Simulation summary

r2SCAN+rVV10 predicts that RbTmSiSe₄ (space group P2₁/m) has a me* (DOS) of 1.6 m_0, a Nc at 300 K of 5.1e+19 per cm³, an energy separation to the next conduction band of 0.32 eV, a hole mass of 0.90 m_0, an effective hole mass for density of states calculations of 1.9 m_0 and a VB effective density of states at 300 K of 6.5e+19 per cm³.
DFT-r2SCAN predicts that Mg₆PdSn₂ (space group P-62m) has an unscreened Drude plasma energy of 5.11 eV, a lowest bare plasma energy over all polarisations of 3.70 eV, a lowest volume plasmon energy Ep of 12.14 eV, a localized surface plasmon resonance quality factor −ε1/ε2 at 633 nm of 0.21, a total solar absorptance of an opaque surface of 33 % and a fraction of daylight transmitted by a 10-nm-thick film of 14 %.
DFT-r2SCAN gives 99Ru Mössbauer spectroscopy of RuAgSn₄ (space group I4/mcm) a Ru IS vs. Ru metal of -0.68 mm/s, a Ru quadrupole coupling constant of 0.11 mm/s, a zz component of the Ru electric-field-gradient tensor in its principal axis system of 1.38 ×10²¹ V/m² and an asymmetry parameter η of the Ru EFG tensor of 0.00.
DFT-r2SCAN gives La3Mg4Sn4 (space group Immm) a first-neighbor distance r(Mg–Sn) of 2.85 Å and a first-neighbor distance r(La–Sn) of 3.32 Å.